Simulation summary

Ta₇Nb intermetallic (#139), (116) surface by DFT (r2SCAN) → E_surf 2.64 J/m²
N-melilite (Y₂Si₃O₃N₄) by DFT (r2SCAN) → bulk modulus 171 GPa
Mg₃Hg₂Se₅ (magnesium mercury selenide) (#119), (101) surface by r2SCAN+rVV10 (remark: may be polar) → E_surf 0.55 J/m²
Bi3Pt3O11 (Pn-3) by DFT (r2SCAN) → formation enthalpy -0.99 eV/atom
La4PtO8 (Cmmm) by r2SCAN+U+rVV10 → mean atomic volume 14.3 Å³ per atom
Ca₇AgPd₈Te₈O₄₈ (#2) by r2SCANh (remark: the magnetic order is undecided) → magnetization M 0.01 Bohr magnetons per atom
Zr₅Zn₃₉ intermetallic (#12) by DFT (r2SCAN) → formation enthalpy -0.20 eV/atom
alpha-GeSe (#62) by DFT (r2SCAN) → r2SCAN high-frequency relative permittivity 12.68
Mg4Ag3Zn (R-3m) by DFT (r2SCAN) → magnetization M 0.00 Bohr magnetons per atom
RbWOBr4 (C2) by r2SCAN+rVV10 → barrier height for layer gliding 4.70 meV Å⁻², energy barrier for interlayer sliding at the more resistant gap if two exist 4.70 meV Å⁻²
rhombohedral K2Sn2O3 (R-3m) by rev-vdW-DF2 → formation enthalpy -1.56 eV/atom
Pd₅Si₂ (palladium silicide) (#15), (112̄) surface by DFT (r2SCAN) → work function φ 4.97 eV
Cu₂HgGeSeS₃ (#8), tungsten dopant on a copper site by r2SCAN, against HSE06's band edges → deepest defect transition level, from the nearer of the VBM and CBM 0.14 eV
La₂Zn₅In intermetallic (#63) by DFT (r2SCAN) → magnetization M 0.00 Bohr magnetons per atom
Tl₄Nb₄O₁₃ (thallium niobium oxide) (#51) by r2SCAN+rVV10 → magnetization M 0.00 Bohr magnetons per atom
TiNbFe₄ intermetallic (#164) by DFT (r2SCAN) → magnetization M 1.33 Bohr magnetons per atom